DFT results

| Crystal | System | Functional | Remark | Bond length Mo-H [Å] | Shortest bond length Mo-Mo [Å] | Longest bond length Mo-Mo [Å] | Bond length Mo-F (to the adsorbate) [Å] |
|---|---|---|---|---|---|---|---|
| clean Mo(110) surface | surface Mo atom (bonded to H and 10 Mo, and to F of the adsorbate; level with the adsorbate-free surface's top heavy atom) beside reacted HF (split into F (on Mo) and H (on Mo)), at a coverage of 0.89/nm² | r2SCAN+rVV10 | other products may be lower | 2.06 | 2.63 | 3.18 | 2.14 |